Calculated properties

Task: estimate the PBEsol result for HgAl4Sb4Te in Cm.
Answer: volume 30.2 Å³ per atom

Q: What does HSE06 give for Zn2HgIn3P3S3 in Cm, no. 8?
A: The volume is 23.9 Å³ per atom.